With mBEEF, we obtain for the (111) surface plane of Cr-Ir compound CrIr3 [Pm-3m] (6.5 Å thick) (remark: doubtful) a net spin moment of 0.51 μ_B/atom.
Calculations on a Cd substitutional on Ag (Cd_Ag) in Au-Ag-In compound Au3Ag2In3 [P63/mcm] (1 out of 8) with r2SCAN yield a ΔE_sub of -0.09 eV.
Calculations on Ga3Al4P3Sb4 [Cm] with LDA yield a calculated largest energy gap near the Fermi level of 0.540 eV and a calculated gap between the highest occupied and lowest unoccupied levels of 0.540 eV.
Calculations on the (11-20) surface of AgCuF6 [R-3] (5.2 Å film) with HSE06 yield a calculated E_gap of 2.04 eV.
With HSE06, we obtain for Au4In4TeSe7 [Pm] an enthalpy of formation of -0.46 eV/atom.
With LDA, we obtain for the (100) surface plane of GeSi5 [Pmn21] (7.7-Å-thick slab passivated with hydrogen) an ionization potential (IP) of 4.79 eV.
Calculations on a neutral Sb vacancy (V_Sb) (site 2 of 4) in In3AsSb2 [P3m1] (36 atoms/cell) with r2SCAN yield a calculated gap between the highest occupied and lowest unoccupied levels of 0.000 eV.
With MACE-MPA-0 (machine-learned potential), we obtain for the strontium gadolinium oxide Sr2GdO4 [Pbam] a frequency of the lowest Γ-point optical mode (negative values denote imaginary frequencies) of 62.29 1/cm.
With r2SCAN+rVV10, we obtain for the (100) surface plane of calcium nickel gallium carbide Ca2Ni2GaC [Immm] (6.0 Å thick) an electron work function of 3.80 eV.
Calculations on a (0001)-oriented film of Ni-Sn compound Ni2Sn3 (≈11 Å thick, Ni → Co substitution at the outermost Ni sites) with HSE06 yield a density of states within about 0.2 eV of the Fermi energy of 0.434 states/eV per atom, a spin polarization P close to the Fermi level of 0.29 % and a maximum site-projected spin moment of 1.918 μB.
Calculations on the (101) surface plane of Y-Sc-Cu compound Y2ScCu3 [P4/mmm] (12.7 Å thick) with PBEsol yield a surface energy σ of 1.59 J/m².
Calculations on Rh2Cu5 [P-1] with HSE06 yield a density of states within about 0.4 eV of the Fermi energy of 0.522 states/eV per atom.